a free-standing (100) film of 6 cation layers cut from polar orthorhombic (Pca21) Hf0.5Zr0.5O2, polar axis c, Hf and Zr in alternate planes, with 1 H2O taken up on each face per 26 Å² cell; r²SCAN+rVV10 (remark: not checked against measurements); energy above the monoclinic bulk (space group P21/c), with H2O referenced to the free molecule at 0 K 186.8 meV per cation; E(parent bulk) − E(monoclinic P21/c bulk) 38.7 meV per cation
a free-standing (010) film of 6 cation layers cut from polar orthorhombic (Pca21) ZrO2, polar axis c, with 1 H2O taken up on each face per 27 Å² cell; r²SCAN+rVV10 (remark: not checked against measurements); energy above the monoclinic bulk (space group P21/c), with H2O referenced to the free molecule at 0 K 296.0 meV per cation; E(parent bulk) − E(monoclinic P21/c bulk) 34.8 meV per cation
unsupported (211) nanosheet comprising 5 cationic layers of antipolar Pbca-HfO2, indexed on a 10.0 × 5.2 × 5.0 Å cell, with 8 H2O taken up on each face per 89 Å² cell; PBEsol on r²SCAN+rVV10 geometries (remark: not checked against measurements); energy above the monoclinic bulk (space group P21/c), with H2O referenced to the free molecule at 0 K -64.3 meV per cation; E(parent bulk) − E(monoclinic P21/c bulk) 42.3 meV per cation